We ran r2SCAN (CP2K, on a learned potential's structure, mesh ang: 28, transmission mesh ang: 130) on a (10-13) grain boundary in Ru with N in hole 1 and O for its tight atom and found that its specific resistance is 0.677 fΩ m².
We ran LDA (CP2K, on a learned potential's structure, mesh ang: 28, transmission mesh ang: 130) on the Σ5(310) Mo GB co-doped with C (interstitial position 1) and S (both open and compact substitutional positions) in a cell 3 times the base size and found that its specific resistance is 1.117 fΩ m².
When a Σ3(111) grain boundary in Mo with O at interstitial site 1 and C at interstitial site 3 is calculated with LDA (CP2K, on a learned potential's structure), the specific resistance is 1.797 fΩ m².
When a (31-40) ruthenium grain boundary in its second structural form with C occupying the spacious substitutional site is calculated with r2SCAN (our DFT code, on a learned potential's structure, mesh ang: 28, transmission mesh ang: 130), the specific resistance is 1.010 fΩ m².